IrCu7 (P4/mmm, tetragonal), neutral V(Ir) defect, 32-atom cell, Cu-rich | r2SCAN | energy of formation 1.2 eV
Ni5Sn (R32), neutral Sn-on-Ni antisite (next to 10 Ni and 2 Sn), 24-atom cell, Ni-rich | PBEsol | energy of formation 0.7 eV
MoIr2Co (Cmcm, orthorhombic), neutral Ir(Mo) defect, 32-atom cell, from the pure elements | PBEsol | energy of formation 1.6 eV
CdHg4Se3Te2 (Cm), neutral Te-on-Se antisite (site 2 of 3), 30-atom cell, from the pure elements | BLYP | energy of formation 0.2 eV
KAgCdS2 (P2/c, monoclinic), neutral Cd(i) defect, 30-atom cell, from the pure elements | PET-OMat-S (machine-learned potential) | energy of formation 1.4 eV
PtSSe (P3m1), neutral S-on-Se antisite (site 2 of 4), 36-atom cell, from the pure elements | rev-vdW-DF2 | energy of formation -0.2 eV
CsNaHgS2 (C2/m, monoclinic), neutral Na(i) defect, 30-atom cell, from the pure elements | r2SCAN+rVV10 | energy of formation 0.8 eV
Nb2FePtSn2 (I-42d), neutral Nb-on-Fe antisite, 24-atom cell, from the pure elements | r2SCAN | energy of formation 3.2 eV
Zr3Cr2N5 (C2/m, monoclinic), neutral V(Cr) defect, 30-atom cell, from the pure elements | SOGGA (remark: doubtful: it includes the strain energy of another functional's geometry) | energy of formation 0.6 eV
CrAl (Pnma), neutral Cr vacancy (next to 10 Al and 4 Cr), 32-atom cell, Al-rich | PET-OMat-S (machine-learned potential) | energy of formation 1.6 eV
CoAl6Ge2 (P31m, trigonal), neutral V(Ge) defect, 27-atom cell, from the pure elements | PBEsol (remark: doubtful) | energy of formation 1.4 eV
ScCo4Al3 (P4/mmm, tetragonal), neutral V(Sc) defect, 32-atom cell, from the pure elements | MACE-MPA-0 (machine-learned potential) | energy of formation 3.2 eV
WIr3 (Pm-3m, cubic), neutral V(Ir) defect, 32-atom cell, W-rich | HSE06 (remark: doubtful: it includes the strain energy of another functional's geometry) | energy of formation 2.3 eV
Hf3Nb3TiC7 (Cm), neutral C vacancy (site 4 of 7), 42-atom cell, from the pure elements | r2SCAN | energy of formation 0.9 eV
CdZn5SSe5 (P3m1, trigonal), neutral V(Se) defect (site 5 of 5), 36-atom cell, from the pure elements | r2SCAN | energy of formation 3.7 eV
lead chloride (Fm-3m, cubic), neutral Cl(i) defect, 24-atom cell, Pb-rich | r2SCAN+rVV10 (remark: doubtful: the cell, or its vacuum, may be too small for this result) | energy of formation 2.6 eV